formula; symmetry; method; field gradient Vzz (Si) [×10²¹ V/m²]; field gradient's asymmetry (Si)
Ni3 Sc4 Si1; No. 25; r2SCAN; 3.33; 0.14